{"compound": "gaseous H2⁺", "system": "doublet, cation of: hydrogen", "method": "ωB97X-D3(BJ)", "distance between the H atoms [Å]": 1.096}
{"compound": "oxidative addition IrCl(CO)3(g) + H2(g) → IrH2Cl(CO)3(g)", "method": "ωB97X-D3(BJ)", "length of the broken H–H bond at the product geometry [Å]": 2.19, "H–H Mayer bond order in the product (cleaved bond)": 0.00, "Ir-H distance (shorter new bond in the product) [Å]": 1.60, "Ir-H Mayer bond order (shorter new bond in the product)": 0.80, "Ir-H distance (longer new bond in the product) [Å]": 1.61, "Ir-H Mayer bond order (longer new bond in the product)": 0.78}
{"compound": "the gas-phase oxidative addition IrH(PF3)3 + H2 → IrH3(PF3)3", "method": "ωB97X-D3(BJ)", "length of the broken H–H bond at the product geometry [Å]": 2.13, "H–H Mayer bond order in the product (cleaved bond)": 0.04, "r_Ir–H (new bond, product geometry) [Å]": 1.62, "Ir–H Mayer bond order in the product (new bond)": 0.77, "q(Ir) (Hirshfeld, product) [e]": -0.18}
{"compound": "gas-phase abstraction Ni(acac)2 + H → Ni(CH3C(O)CHC(CH2)O)(acac) + H2", "system": "acac: acetylacetonate", "method": "ωB97X-D3(BJ)", "length of the hydrogen–hydrogen bond formed in the second reaction product [Å]": 0.76, "bond order (Mayer) of the H-H bond created in the second product": 1.00}
{"compound": "intermediate in the gas-phase oxidative addition of H2 to RhCl3 to give RhH2Cl3", "system": "singlet state, after bond formation but before bond cleavage", "method": "ωB97X-D3(BJ)", "H···H separation for the bond broken by the reaction [Å]": 0.80, "Mayer bond order of the H-H bond cleaved in the reaction": 0.70, "Rh–H distance (bond formed in the reaction) [Å]": 1.82}
{"compound": "transition state of the gas-phase oxidative addition Rh(acac)(cod) + H2 → RhH2(acac)(cod)", "system": "singlet path; acac: acetylacetonate, cod: 1,5-cyclooctadiene", "method": "ωB97X-D3(BJ)", "H–H distance of the bond being broken [Å]": 1.17, "Mayer bond index of the cleaving H–H bond": 0.36, "Rh-H distance (shorter forming bond) [Å]": 1.57, "Rh-H Mayer bond order (shorter forming bond)": 0.62, "Rh-H distance (longer forming bond) [Å]": 1.61, "Rh-H Mayer bond order (longer forming bond)": 0.61}
{"compound": "gas-phase abstraction from SiCl(CH3)3 by atomic hydrogen to form SiCl(CH2)(CH3)2 and H2", "method": "ωB97X-D3(BJ)", "length of the hydrogen–hydrogen bond formed in the second reaction product [Å]": 0.76, "bond order (Mayer) of the H-H bond created in the second product": 1.00}
{"compound": "gas-phase addition MoO2(acac)2 + H2 → Mo(acac)2(OH)2", "system": "acac: acetylacetonate", "method": "ωB97X-V", "length of the broken H–H bond at the product geometry [Å]": 4.06, "H–H Mayer bond order in the product (cleaved bond)": 0.00, "r_H–O (new bond, product geometry) [Å]": 0.97, "H–O Mayer bond order in the product (new bond)": 0.94, "q(Mo) (Hirshfeld, product) [e]": 0.76}
{"compound": "GeH4 + N2H4 → GeH3NHNH2 + H2 protolysis transition state in the gas phase", "system": "on the singlet surface", "method": "ωB97X-D3(BJ)", "incipient H–H bond length [Å]": 1.19, "MBO(H–H) for the bond being formed": 0.47}
{"compound": "Ni(dmap)2 + H → Ni(CH3N(CH3)CHCH(CH3)O)(dmap) + H2 (abstraction, gas phase)", "system": "dmap: 1-dimethylamino-2-propoxide", "method": "ωB97X-D3(BJ)", "length of the hydrogen–hydrogen bond formed in the second reaction product [Å]": 0.76, "bond order (Mayer) of the H-H bond created in the second product": 1.00}
{"compound": "TS(Rh(CH2CHCH2)(CO)2 + H2 → RhH2(CH2CHCH2)(CO)2, gas-phase oxidative addition)", "system": "singlet PES, step 1/2", "method": "ωB97X-D3(BJ)", "H···H separation for the bond broken by the reaction [Å]": 0.80, "Mayer bond order of the H-H bond cleaved in the reaction": 0.80, "rhodium–hydrogen distance of the shorter bond formed during the reaction [Å]": 1.95, "Mayer bond order of the shorter Rh-H bond formed in the reaction": 0.20, "r(Rh–H) for the longer of the bonds formed in the reaction [Å]": 1.99, "Mayer BO of the longer Rh-H bond created by the reaction": 0.19}
{"compound": "transition state of the gas-phase oxidative addition Rh(C2H4)Cp + H2 → RhH2(C2H4)Cp", "system": "singlet PES, step 2/2", "method": "ωB97X-D3(BJ)", "H···H separation for the bond broken by the reaction [Å]": 0.83, "Mayer bond order of the H-H bond cleaved in the reaction": 0.70, "Rh–H distance (bond formed in the reaction) [Å]": 1.73}
{"compound": "gas-phase conversion of Rh(acac) to RhH2(acac) by oxidative addition of H2", "system": "acac: acetylacetonate", "method": "ωB97X-D3(BJ)", "H–H distance of the second reactant's reacting bond [Å]": 0.76, "H-H Mayer bond order (reacting bond, second reactant)": 1.00}
{"compound": "TS(Ru(C6H6) + H2 → RuH2(C6H6), gas-phase oxidative addition)", "system": "2-step triplet route, step 2", "method": "ωB97X-D3(BJ)", "H···H separation for the bond broken by the reaction [Å]": 1.75, "Mayer bond order of the H-H bond cleaved in the reaction": 0.08, "Ru–H distance (bond formed in the reaction) [Å]": 1.61}
{"compound": "gas-phase reaction H2O + SiH(OSiH3)3 → H2 + Si(OH)(OSiH3)3", "system": "second reactant: a molecular model of a hydride; surface modeled: silica", "method": "ωB97X-D3(BJ)", "H-H distance (new bond in the first product) [Å]": 0.76, "H-H Mayer bond order (new bond in the first product)": 1.00, "distance between the newly bonded Si and O atoms in the second product [Å]": 1.63, "second-product Mayer bond order for the newly created Si–O bond": 1.34, "partial atomic charge (Hirshfeld) of the reaction-center Si in product 2 [e]": 0.61}
{"compound": "TS(Ru(CH2CHCH2)2 + H2 → RuH2(CH2CHCH2)2, gas-phase oxidative addition)", "system": "singlet PES, step 2/2", "method": "ωB97X-D3(BJ)", "H···H separation for the bond broken by the reaction [Å]": 1.24, "Mayer bond order of the H-H bond cleaved in the reaction": 0.27, "ruthenium–hydrogen distance of the shorter bond formed during the reaction [Å]": 1.57, "Mayer bond order of the shorter Ru-H bond formed in the reaction": 0.70, "r(Ru–H) for the longer of the bonds formed in the reaction [Å]": 1.62, "Mayer BO of the longer Ru-H bond created by the reaction": 0.64}
{"compound": "SiHCl3 + CH3CH(CH3)OH → SiCl3OCH(CH3)2 + H2 protolysis transition state in the gas phase", "system": "on the singlet surface", "method": "ωB97X-D3(BJ)", "incipient H–H bond length [Å]": 1.11, "MBO(H–H) for the bond being formed": 0.37}
{"compound": "the transition state of the gas-phase oxidative addition RuH2(PF3)3 + H2 → RuH4(PF3)3", "system": "singlet path, step 2 of 2", "method": "ωB97X-D3(BJ)", "H···H separation for the bond broken by the reaction [Å]": 1.60, "Mayer bond order of the H-H bond cleaved in the reaction": 0.12, "ruthenium–hydrogen distance of the shorter bond formed during the reaction [Å]": 1.61, "Mayer bond order of the shorter Ru-H bond formed in the reaction": 0.80, "r(Ru–H) for the longer of the bonds formed in the reaction [Å]": 1.62, "Mayer BO of the longer Ru-H bond created by the reaction": 0.76}
{"compound": "SiH(CH3)3 + HCOOH → Si(CH3)3(OCHO) + H2 protolysis transition state in the gas phase", "system": "on the singlet surface", "method": "ωB97X-D3(BJ)", "incipient H–H bond length [Å]": 0.93, "MBO(H–H) for the bond being formed": 0.52}
{"compound": "the gas-phase abstraction B(CH3)3 + H → B(CH2)(CH3)2 + H2", "method": "ωB97X-D3(BJ)", "length of the hydrogen–hydrogen bond formed in the second reaction product [Å]": 0.76, "bond order (Mayer) of the H-H bond created in the second product": 1.00}
{"compound": "SiH4 + HCl → SiH3Cl + H2 protolysis transition state in the gas phase", "system": "on the singlet surface", "method": "ωB97X-D3(BJ)", "incipient H–H bond length [Å]": 0.91, "MBO(H–H) for the bond being formed": 0.47}
{"compound": "first-order saddle point along the gas-phase silylation pathway from SiH2I2 + SiH4 to SiH3SiHI2 + H2", "system": "on the singlet surface", "method": "ωB97X-D3(BJ)", "incipient H–H bond length [Å]": 1.21, "MBO(H–H) for the bond being formed": 0.23}
{"compound": "transition state of the gas-phase oxidative addition Rh(C2H4)2(acac) + H2 → RhH2(C2H4)2(acac)", "system": "singlet path; acac: acetylacetonate", "method": "ωB97X-D3(BJ)", "H–H distance of the bond being broken [Å]": 1.08, "Mayer bond index of the cleaving H–H bond": 0.41, "Rh-H distance (shorter forming bond) [Å]": 1.60, "Rh-H Mayer bond order (shorter forming bond)": 0.56, "Rh-H distance (longer forming bond) [Å]": 1.63, "Rh-H Mayer bond order (longer forming bond)": 0.51}
{"compound": "reactant complex of the gas-phase reaction MoH2Cp2 + SiH3NHSiH3 → MoH(N(SiH3)2)Cp2 + H2", "system": "singlet; second reactant: a molecular model of an imide bridge; surface modeled: silicon nitride", "method": "ωB97X-D3(BJ)", "hydrogen–hydrogen distance for the bond formed by the reaction [Å]": 1.98, "bond order (Mayer) of the H-H bond created by the reaction": 0.00}